{"formula": "orthorhombic RbMoSbO6", "sg": "Ima2", "case": "(011) facet", "xc": "DFT-r2SCAN", "remark": "perhaps lowered by a distortion", "surface energy [J/m2]": 0.7}
{"formula": "orthorhombic CaZrO3", "xc": "DD-r2SCANH with spin-orbit coupling", "calculated energy band gap [eV]": 6.7}